DFT results

Formula & System & Method & Result \\
\hline
adsorbed Si atom on Ir(111) & - & rev-vdW-DF2 & net Bader charge of the adsorbate 0.98 e; ΔΦ upon adsorption (1 adsorbate per 1.03 nm²) -0.22 eV; highest harmonic vibrational frequency of the adsorbate 340 cm-1 \\
Rh(chd) adsorbed on Rh(111) & chd: 1,3-cyclohexadiene & rev-vdW-DF2 & net Bader charge of the adsorbate 0.28 e; ΔΦ upon adsorption (1 adsorbate per 1.01 nm²) -1.15 eV; highest harmonic vibrational frequency of the adsorbate 3094 cm-1 \\